Formula	Space group	experimental value	Functional	Density [g/cm³]	Energy above competing phases [meV/atom]	Cohesive energy [eV/atom]	States at Fermi level [per eV per atom]
Hf2Al	I4/mcm	density 10.283 g/cm³ (X-ray)	r2SCAN+rVV10	10.59	41	6.01	0.87